First-principles data

When PdHg2Zn2 [R-3m, no. 166] is calculated with DFT-PBEsol, the electronic density of states near the Fermi level (within about 0.2 eV) is 0.267 states/eV per atom.